Simulation summary

the reaction Ru(cyclo[CCHCHCHCH])(Cp)* → Ru(Cp)* + cyclo[CCHCHCHCH]* on Ru(0001) was studied in harmonic transition-state theory on RPBE//rev-vdW-DF2 (remark: an adsorbate's ring lies on the surface, and has nearly left its metal), where its 200 °C forward rate constant, log10(k/s⁻¹) equals 5.4, its 300 °C forward rate constant, log10(k/s⁻¹) equals 6.7 and its 400 °C forward rate constant, log10(k/s⁻¹) equals 7.7. Within harmonic transition-state theory on optB88-vdW//rev-vdW-DF2, the conversion of surface-bound CH3CH(CH3)OH to surface-bound CH3CH(CH3)O and one H adatom on Mo(110) with acac preadsorbed at an areal density of 2.3 nm⁻² (1.75 nm² cell, acac: acetylacetonate) (remark: the same calculation in rev-vdW-DF2 missed its lab check on clean surfaces' barriers; the layer has a lower arrangement that the search missed; may be too fast, as any rise to the separated fragments isn't counted) is found to have a 200 °C forward rate constant, log10(k/s⁻¹) of 12.9, a 300 °C forward rate constant, log10(k/s⁻¹) of 12.9 and a 400 °C forward rate constant, log10(k/s⁻¹) of 13.0. Within harmonic transition-state theory on rev-vdW-DF2, the reaction H2O* → OH* + H* on Ir(211) precovered with 14.6 F per nm² (1.09 nm² cell) (remark: this method missed its lab check on clean surfaces' barriers; the layer has a lower arrangement that the search missed; the barrier may be too high, as the path starts above the reactants' lowest state; the layer rearranges into a higher form than its reference, and a lower one may exist) is found to have a 200 °C forward rate constant, log10(k/s⁻¹) of -13.0, a 300 °C forward rate constant, log10(k/s⁻¹) of -8.4, a 400 °C forward rate constant, log10(k/s⁻¹) of -5.2 and a log₁₀ of the reaction probability per gas-surface collision at 300 °C, without blocking by the layer of -9.3. the surface reaction RhCl(CO)2* + O* ⟶ RhCl(CO)* + CO2* on the Rh(100) slab was studied in harmonic transition-state theory on r²SCAN+rVV10//rev-vdW-DF2 (remark: the same calculation in rev-vdW-DF2 missed its lab check on barriers; the saddle is only one stage's, and another may be higher; a lower path, on which other bonds change too, may exist; DFT didn't follow the whole path), where its log10 of the forward rate coefficient in s⁻¹ per surface site at 200 °C, for unit coverages of the reactants equals -2.4, its log10 of the forward rate coefficient in s⁻¹ per surface site at 300 °C, for unit coverages of the reactants equals 0.3, its log10 of the forward rate coefficient in s⁻¹ per surface site at 400 °C, for unit coverages of the reactants equals 2.1 and its base-10 logarithm of the per-site reverse rate constant in s⁻¹ at 300 °C and unit coverages equals 4.3. Within harmonic transition-state theory on rev-vdW-DF2, the reaction MoH2Cp2* → MoH2(cyclo[CCHCHCHCH])(Cp)* + H* on Si-terminated tetragonal MoSi2(112) precovered with 3.6 N(CH3)2 per nm² (A = 1.65 nm²) (remark: this method missed its lab check on clean surfaces' barriers; may be too fast, as any rise to the separated fragments isn't counted) is found to have a 200 °C forward rate constant, log10(k/s⁻¹) of -2.3, a 300 °C forward rate constant, log10(k/s⁻¹) of 0.2, a 400 °C forward rate constant, log10(k/s⁻¹) of 1.9 and a log₁₀ of the reaction probability per gas-surface collision at 300 °C, without blocking by the layer of -14.0.